{"formula": "hexagonal Ti2AlN", "sg": "P63/mmc", "case": "Fe_{N} center", "xc": "r²SCAN", "net Bader charge of iron [e]": -1.76, "local magnetic moment on Fe [μ_B]": 0, "V_rel [Å³]": 16.0, "shortest Fe-Ti interatomic distance [Å]": 2.20}
{"formula": "OH-terminated amorphous InGaZnO4 (6.9 OH nm⁻²)", "case": "band of the O-H stretch of OH bonded to Al and In (one mode per cell) at the reacting site after the step O-H* + AlMe3 → O-AlMe2* + CH4, 1.2 nm² cell", "xc": "rev-vdW-DF2", "remark": "not checked against measurements; one small patch, and a learned potential made the glass; the product may have lower forms", "integrated IR absorption intensity per cell, polarised along the surface normal [km/mol]": 17}